Calculated properties

Task: estimate the GGA-PBE result for a freestanding sheet of Bi3SbSe6.
Answer: electron affinity 4.74 eV